{"formula": "SnPtS2Se2", "sg": "C2/m", "xc": "HSE06@PBE", "calculated band gap [eV]": 0.79}